Calculated properties

Task: estimate the HSE06 result for BaZnO2 in P3_121 (under uniaxial strain of +2% in the [0001] direction).
Answer: calculated direct gap E_g,dir 3.902 eV, elastic strain energy 1.769 meV per atom and σ_uniaxial (tensile > 0) 1.744 GPa

Task: estimate the r2SCAN result for Ba3Ge4 in Cmmm.
Answer: longest center-to-vertex distance in the Ba coordination polyhedron 3.903 Å

Task: estimate the HSE06 result for MnIrCoSn in F-43m.
Answer: cell volume per atom 15.1 Å³/atom

Task: estimate the rSCAN result for RbNaMnH6 in F-43m.
Answer: max. atomic spin moment m_s 3.053 Bohr magnetons